compound & space group & case & theory & result \\
\hline
CoO2 & - & Pd substitutional on Co (Pd_Co) in a sheet, 1 out of 12 & r2SCAN+rVV10 & electronic DOS in a window of about ±0.4 eV centered on the Fermi energy 0.442 states/eV per atom; spin polarization around the Fermi energy -87.78 %; total spin magnetic moment of the cell 11 Bohr magnetons; largest local magnetic moment (spin contribution) 0.841 Bohr magnetons \\
WB2 & R-3m & Ti substituting for W, 7.14% Ti & PBEsol & electronic DOS in a window of about ±0.4 eV centered on the Fermi energy 0.279 states/eV per atom \\
Y2Ir3CoGa4 & P-4m2 & - & PBEsol & electronic DOS in a window of about ±0.4 eV centered on the Fermi energy 0.552 states/eV per atom \\
Y6Ge2As3Se & P-1 & neutral As antisite on the Ge site (As_Ge), 36-atom host supercell & r2SCAN & electronic DOS in a window of about ±0.4 eV centered on the Fermi energy 0.287 states/eV per atom \\